With RPBE//r2SCAN+rVV10, we obtain for the reaction Ge2H6(g) → Ge2H5* + H* (dissociative adsorption) at two neighbouring top atoms (bare Si and bare Si) on otherwise H-passivated Si(111) surface (1.15 nm² cell) (remark: not checked against measurements) a precursor-state adsorption energy before reaction (negative = bound) of -0.01 eV and a reaction energy relative to the separated reactants of -2.11 eV. With r2SCAN+rVV10, we obtain for the etch step (*O)SiF3 + CF4(g) → *OCF3 + SiF4(g) (CF4 breaking the last Si-O back bond; once the site has reacted with 2 HF) on amorphous SiO2 surface bearing 4.1 OH per square nanometer (at the Si that starts bonded to F at 1.56, F at 1.57, F at 1.57 and O at 1.60 Å, whose 1.60 Å bond breaks, 1.45 nm² cell) (remark: not checked against measurements; one patch of a glass that a learned potential made; one site of one small amorphous model; the surface is metastable, as it has a lower form) an adsorption energy of the pre-reaction complex (negative if exothermic) of -0.31 eV, an E_rxn (non-interacting products minus non-interacting reactants) of 0.13 eV, a rxn energy (sep. reactants → sep. products, best site found) of -0.04 eV and a ΔE_rxn from isolated reactants to adsorbed products (before desorption) of -0.22 eV. Calculations on the reaction SiCl2(g) + Cl* → SiCl3* (insertion in a surface bond) at a surface Ge atom next to Si on Cl-covered Si(001)-2×1 (2.36 nm² cell) with ωB97M-V//r2SCAN+rVV10 (remark: not checked against measurements) yield a precursor-state adsorption energy before reaction (negative = bound) of -0.34 eV and a reaction energy relative to the separated reactants of -1.91 eV. With HSE06-D3(BJ)//r2SCAN+rVV10, we obtain for the reaction GeH4(g) → GeH3* + H* (dissociative adsorption) at the two atoms of one dimer (bare Si and bare Si) on clean Si(001)-2×1 with a single As atom immediately beneath the site (2.36 nm² cell) (remark: not checked against measurements; its electronic state is in doubt) a precursor-state adsorption energy before reaction (negative = bound) of -0.53 eV and a reaction energy relative to the separated reactants of -2.23 eV. With ωB97M-V//r2SCAN+rVV10, we obtain for the reaction NH3(g) → NH2* + H* (dissociative adsorption; NH2 goes to the Si atom and H to the C atom) at an atom of a step's edge and a top atom bonded to it (bare Si and bare C) on otherwise H-passivated 4H-SiC(000-1) surface with bilayer-high steps (2.62 nm² cell) (remark: not checked against measurements) a precursor-state adsorption energy before reaction (negative = bound) of -1.49 eV and a reaction energy relative to the separated reactants of -3.43 eV. With rev-vdW-DF2//r2SCAN+rVV10, we obtain for the etch step Cl2(g) → Cl (on 1 Hf and 1 O) + Cl (on 1 Hf) (Cl2 breaking its Cl-Cl bond) on clean (-111)-oriented slab of monoclinic HfO2 (1.31 nm² cell) (remark: not checked against measurements) an adsorption energy of the unreacted molecule (negative = exothermic) of -0.66 eV and a reaction energy from the separated reactants to the product of -0.68 eV. With HSE06-D3(BJ)//r2SCAN+rVV10, we obtain for the reaction Ge2H6(g) → Ge2H5* + H* (dissociative adsorption) at the two atoms of one dimer (bare Ge and bare Ge) on otherwise H-covered Ge(001) with a (2×1) reconstruction (2.56 nm² cell) (remark: not checked against measurements) a precursor-state adsorption energy before reaction (negative = bound) of -0.73 eV and a reaction energy relative to the separated reactants of -2.20 eV. With HSE06-D3(BJ)//r2SCAN+rVV10, we obtain for the etch step (*N)3Si(NH2) + H2O(g) → (*N)2Si(NH2)(OH) + *NH (H2O breaking the Si-N back bond) on (10-10) surface of β-Si3N4 terminated by NH2 (4.5 nm⁻²) and NH (4.5 nm⁻²) (1.32 nm² cell) (remark: not checked against measurements) an adsorption energy of the pre-reaction complex (negative if exothermic) of -0.59 eV and a product energy relative to the separated reactants at the best site found of -0.38 eV. With rev-vdW-DF2//r2SCAN+rVV10, we obtain for the reaction BH3(g) → BH2* + H* (dissociative adsorption; BH2 goes to the Sn atom and H to the Si atom) at the two atoms of one dimer (bare Si and bare Sn) on adsorbate-free Si(001)-(2×1) (2.36 nm² cell) (remark: not checked against measurements) a precursor-state adsorption energy before reaction (negative = bound) of -1.47 eV and a reaction energy relative to the separated reactants of -1.45 eV.